Mg₄Zn₃O₇ (I4/mmm), (001) biaxial strain, ε = -3%
functional: DFT-r2SCAN
mean κ_lat (T = 300 K): 14.88 W m-1 K-1
κ_L (⊥ c, 300 K): 18.75 W m-1 K-1
average κ_L at room temperature (isotopically pure): 15.60 W m-1 K-1

Ta₄Mo₃ (R-3m), same cell size and shape as V₄Mo₃
functional: DFT-PBEsol
phonon-induced electrical resistivity parallel to the basal plane at room temperature: 3.504 μΩ·cm
ρ_c (phonon-limited, 300 K): 3.729 μΩ·cm
λ_ep: 0.234
electron mean free path at room temperature: 20.09 nm